First-principles data

rev-vdW-DF2 gives monoclinic ordered WSe0.25Te1.75 (Cm) a formation energy of -0.02 eV/atom.

PBEsol+DMFT predicts that C54 TiGe2 (Fddd) (+0.5% biaxial strain in the (001) plane) has a maximum PM-phase persistent d-shell moment of 0.087 Bohr magnetons, a max. instantaneous d moment of 1.638 Bohr magnetons and a quasiparticle mass enhancement of 1.115.